Computed values

NaSr2Co8Al8 [P4/mmm]
functional: DFT (r2SCAN)
E_form: -0.33 eV per atom